DFT results

t-phase HfO2 (P42/nmc) with 12.5 cation % Al filled layer by layer into adjacent cation planes stacked along [010] of the polar phase and compensating vacancies at 3.12% of the O positions, Hf28Al4O62 supercell, cell shape and volume relaxed to zero stress / r2SCAN+rVV10 (remark: this method missed its lab check) / energy referenced to the polar Pca21 structure: -5.5 meV per formula unit